- Cr2N [I41/amd]: PET-OMat-S (machine-learned potential) ΔE relative to P-31m 106.4 meV/atom